DFT results

Q: What does Quantum ESPRESSO (PBE, charged gate) give for H/Si1Ge2Si1/H under 0.5% tensile strain at a sheet electron density of 4×10¹² cm⁻²?
A: The band gap change due to the Stark effect is -61 meV, the gate voltage Vg is 1.36 V and the capacitance equivalent thickness is 1.84 nm.

Task: estimate the Quantum ESPRESSO (PBE, charged gate) result for Br|Ge3|CN at −1.1% strain with 19×10¹² electrons per cm².
Answer: band gap change due to the Stark effect 2 meV and capacitance equivalent thickness 1.37 nm

Q: What does our DFT code (LDA, rigid bands) give for H|Ge2|F at +0.8% strain with 6×10¹² holes per cm²?
A: The band gap change due to the Stark effect is -36 meV.

Task: estimate the DFT code (LDA, rigid bands) result for the CH3–Si6–CN film stretched by 2% with 2×10¹³ electrons added per cm².
Answer: band gap change due to the Stark effect -94 meV, gate voltage Vg 2.80 V and capacitance equivalent thickness 1.81 nm

Task: estimate the Quantum ESPRESSO (PBE, charged gate) result for F|Ge2|F at +1.5% strain with 15×10¹² electrons per cm².
Answer: band gap change due to the Stark effect -10 meV

Q: What does DFT-r2SCAN give for the Cl/Si1Ge4Si1/NC slab (ε = +1%, ps = 2.45×10¹³ cm⁻²)?
A: The band gap change due to the Stark effect is -99 meV, the gate voltage Vg is -2.83 V and the capacitance equivalent thickness is 1.66 nm.

Q: What does DFT-r2SCAN give for H|Ge5|F at +1.5% strain with 6×10¹² holes per cm²?
A: The band gap change due to the Stark effect is -111 meV.

Task: estimate the DFT code (LDA, charged gate) result for hole-doped F/Si2Ge1/H (p = 2×10¹³ cm⁻²).
Answer: band gap change due to the Stark effect -66 meV

Q: What does our DFT code (LDA, rigid bands) give for CN|Ge1Si1Ge1|Cl at −3% strain with 8.3×10¹² electrons per cm²?
A: The band gap change due to the Stark effect is -46 meV and the capacitance equivalent thickness is 1.80 nm.

Q: What does DFT-r2SCAN give for the Cl/Si1Ge2Si2/NC slab (ε = +1%, ps = 2.45×10¹³ cm⁻²)?
A: The band gap change due to the Stark effect is 127 meV.

Task: estimate the DFT code (LDA, rigid bands) result for the Br/Si3Ge1/Br stack carrying 6E12 electrons/cm².
Answer: band gap change due to the Stark effect -133 meV

Q: What does VASP (PBE, rigid bands) give for Br|Si4|H with 12.5×10¹² electrons per cm²?
A: The band gap change due to the Stark effect is 32 meV and the capacitance equivalent thickness is 1.51 nm.

Task: estimate the DFT code (LDA, rigid bands) result for H|Ge1Si1|CH3 at −3% strain with 6×10¹² holes per cm².
Answer: band gap change due to the Stark effect 53 meV

Task: estimate the VASP (PBE, rigid bands) result for H|Ge4|H with 5×10¹² holes per cm².
Answer: band gap change due to the Stark effect -38 meV, gate voltage Vg -0.0740 V and capacitance equivalent thickness 1.86 nm

Task: estimate the DFT code (LDA, charged gate) result for F|Ge2|F at −1% strain with 10.5×10¹² electrons per cm².
Answer: band gap change due to the Stark effect -7 meV

Task: estimate the VASP (PBE, rigid bands) result for H|Si1Ge2Si1|CH3 at −2.8% strain with 16.5×10¹² holes per cm².
Answer: band gap change due to the Stark effect -32 meV